Simulation summary

Formula & System & Functional & Remark & Result \\
\hline
bare TiN(100) slab & reaction [C3H4F3S]* + MoCl5 → Cl* + [C3H4F3S]MoCl4 at a full inhibitor layer of CF3C2H4SH (bound by CF3C2H4SH → C3H4SF3* + ½ H2; 5.6 per nm²), 1.78 nm² supercell & optB88-vdW//r2SCAN+rVV10 & not checked against measurements; the top may be a constrained point on the way into the layer & ΔE‡ relative to the separated reactants 3.52 eV \\
hydroxylated monoclinic ZrO2(-111), with 4.5 bridging OH per nm² & reaction O-H* + Mo(cht)(CO)3 → O-Mo(CO)3(cht·H)* (Mo(cht)(CO)3 = tricarbonyl(cycloheptatriene)molybdenum), 1.33 nm² cell & rev-vdW-DF2//r2SCAN+rVV10 & r2SCAN+rVV10 missed its lab check on barriers & ΔE‡ relative to the separated reactants -0.20 eV; largest barrier from any local minimum along the path 0.67 eV \\